* Al(C2H5)3F(ads) → Al(C2H5)3(ads) + F(ads) on RuAl(110) with mixed Al/Ru termination: harmonic transition-state theory on optB88-vdW//rev-vdW-DF2 (remark: the same calculation in rev-vdW-DF2 missed its lab check on barriers) log10 of the reverse rate constant in s⁻¹ at 300 °C, per site at unit coverages 11.2
* amorphous indium gallium oxide with an atomic In:Ga ratio of 1:1, O atom (bonded to 2 In and 2 Ga; 2.69 Å from the defect) at an O vacancy holding one H (charge -1; as H on metal; the missing O was bonded to 1 In and 3 Ga; nearest metals In at 1.5 Å, Ga at 1.7 Å, Ga at 2.1 Å, Ga at 2.7 Å and Ga at 3.0 Å): r²SCAN (remark: such values missed their lab check; a learned potential made the glass; metals trap two of the electrons, and in HSE06 such forms are almost never as stable as charge +1; includes a lasting rearrangement of the glass) ¹⁷O quadrupole coupling C_Q (eQV_zz/h) -3.08 MHz, electric field gradient asymmetry parameter 0.15